HSE06 hybrid DFT predicts that a slab model of the (10-11) surface of W$_3$Te$_4$ (~14 Å thick, outermost Te replaced by S) has a calculated electronic band gap of 0.00 eV.
r²SCAN+rVV10 predicts that a two-dimensional (2D) nanosheet of Hf$_2$VS$_4$Se$_2$ [C2/m, #12] (layer count 2) has a calculated electronic band gap of 0.00 eV.